Calculated properties

gas-phase ligand-exchange reaction Rh(hfac)(CO)₂ + AlCl₃ → RhCl(CO)₂ + Al(hfac)Cl₂, hfac: hexafluoroacetylacetonate; ωB97X-D3(BJ); length of the reacting Rh–O bond in the first reactant: 2.05 angstrom; Mayer bond order (MBO) of the reactive Rh–O bond in the first reactant: 0.74; Hirshfeld stockholder charge of the first reactant's rhodium atom: 0.25 e; Al–Cl bond length (reacting bond, second reactant): 2.07 angstrom; Mayer bond order of the reacting Al-Cl bond in the second reactant: 1.27; Hirshfeld charge of the aluminum atom in the second reactant: 0.54 e